RPBE//r2SCAN+rVV10 predicts that the reaction Zn-O-H* + Zr(NMe2)4 → Zn-O-Zr(NMe2)3* + HNMe2 (next cycle's ligand exchange; following O-H* + ZnMe2 → O-ZnMe* + CH4 and then O-ZnMe* + H2O → O-Zn(OH)* + CH4; the grafted Zn is bonded to one O and one OH of the surface) on (101) surface of α-cristobalite SiO$_{2}$ with 4.9 Q³ silanols per nm² (A$_{cell}$ = 1.63 nm²) (remark: not checked against measurements) has a reactant adsorption energy (negative if bound) of 0.00 eV, a net energy change from isolated reactants to isolated products of -0.97 eV, a reaction energy ΔE$_{r}$ before product desorption, referenced to the separated reactants of -1.23 eV and a desorption energy of the gaseous byproduct of 0.26 eV.
HSE06-D3(BJ)//r2SCAN+rVV10 with a CCSD(T) cluster correction predicts that the etch step (*Si)2(*SiH)Si• + CH2F2(g) → (*Si)2(*SiH)SiF + CH2F(g) (the dangling bond taking F from CH2F2) on (100) silicon with a 2×1 dimer reconstruction and every dimer atom singly H-terminated (A$_{cell}$ = 1.18 nm²) (remark: not checked against measurements) has a reactant adsorption energy (negative if bound) of -0.17 eV, a net energy change from isolated reactants to isolated products of -0.61 eV, a reaction energy before product desorption (relative to isolated reactants) of -0.80 eV and a desorption energy E$_{des}$ of the volatile product of 0.19 eV.
ωB97M-V//r2SCAN+rVV10 predicts that the reaction O-H* + ZnEt2 → O-ZnEt* + C2H6 (first ligand exchange) on β-Si$_{3}$N$_{4}$(0001) terminated with 6.0 OH and 6.0 NH groups per nm² (in-plane supercell area 1.50 nm²) (remark: not checked against measurements) has an adsorption energy before reaction (negative if bound) of -0.67 eV, an E(separated products) − E(separated reactants) of -1.30 eV, an energy of reaction from isolated reactants to isolated products, at the best site identified of -1.36 eV, an energy of the adsorbed products relative to the separated reactants, before desorption of -1.60 eV and a desorption energy E$_{des}$ (gaseous product) of 0.30 eV.
HSE06-D3(BJ)//r2SCAN+rVV10 predicts that the etch step (*Ge)2(*GeH)GeH + HF(g) → (*Ge)2GeHF + *GeH2 (HF breaking the Ge-Ge dimer bond) on (100) germanium with a 2×1 dimer reconstruction and every dimer atom singly H-terminated (A$_{cell}$ = 1.28 nm²) (remark: not checked against measurements) has a reactant adsorption energy (negative if bound) of -0.20 eV.